formula	symmetry	functional	volume per atom [Å^3/atom]
palladium zirconium arsenide (PdZrAs$_{2}$)	No. 129	r²SCAN	17.6
Rh$_{2}$Co$_{3}$ intermetallic	No. 139	SevenNet-0 (machine-learned potential)	12.2
niobium cobalt silicide (NbCoSi)	No. 216	revTPSS	14.5
Sn$_{2}$Se$_{3}$Te	No. 6	r²SCAN+D3(BJ)	27.9
Sr$_{4}$Zn intermetallic	No. 87	PET-MAD-S 1.6 (machine-learned potential)	44.9
Fe$_{5}$Co$_{3}$Pt$_{2}$ intermetallic	No. 123	SevenNet-l3i5 (machine-learned potential)	12.2
Rh$_{5}$Sn intermetallic	No. 65	r²SCAN	14.6
Ca$_{3}$PBrCl$_{2}$	No. 123	PET-OMAD-S (machine-learned potential)	26.2
Ag$_{2}$Zn$_{2}$TeO$_{6}$	No. 12	GGA-PBEsol	13.9
Hf$_{3}$TiIn intermetallic	No. 63	MACE-MPA-0 (machine-learned potential)	21.2
Mg$_{4}$SeO$_{3}$	No. 221	r²SCAN	12.5
titanium selenide (Ti$_{3}$Se$_{2}$)	No. 139	r²SCAN+D3(BJ)	18.3